{"formula": "orthorhombic KPaVO₄", "sg": "Imma, No. 74", "xc": "r2SCAN+U", "net magnetic moment μ [μB/atom]": 0.00}
{"formula": "Ba2RhSbN", "sg": "P4/mmm", "xc": "r2SCAN+rVV10", "V_zz(Ba) [×10²¹ V/m²]": 12.8, "EFG asymmetry parameter η at the Ba site": 0.30, "magnitude of the Ba quadrupole coupling constant [MHz]": 72.8, "max. NQR freq. (Ba) [MHz]": 37.0, "V_zz(Rh) [×10²¹ V/m²]": -16.9, "EFG asymmetry parameter η at the Rh site": 0.00}
{"formula": "BaCuSe2", "sg": "P4/nmm", "xc": "r2SCAN+rVV10", "Bader partial charge averaged over Ba sites [e]": 1.45, "Bader partial charge averaged over Cu sites [e]": 0.42, "Bader partial charge averaged over Se sites [e]": -0.93}
{"formula": "Ru3Ir5", "sg": "Cmmm", "xc": "r2SCAN", "minimum ruthenium–iridium bond distance d_min [Å]": 2.69, "d_NN(Ru–Ru) [Å]": 2.69, "d_NN(Ir–Ir) [Å]": 2.70}